BaSrLaAlO5 in Ima2, #46; HSE06 hybrid DFT; magnetization M: 0.0 μB/atom